First-principles data

Crystal & Case & Method & Remark & Log10 of the equilibrium fractional coverage by the intact molecule, ignoring reactions (250 °C) \\
\hline
clean ruthenium (0001) surface & RuO4 adsorbed on a full inhibitor layer of iodoethane (bound by EtI → C2H4* + I* + ½ H2; 2.5 per nm²), surface cell area 1.57 nm², p = 10 Pa & transition-state theory on r2SCAN+rVV10 & not checked against measurements; the inhibitors move aside, over an unknown barrier; with estimated vibrations & 0.0 \\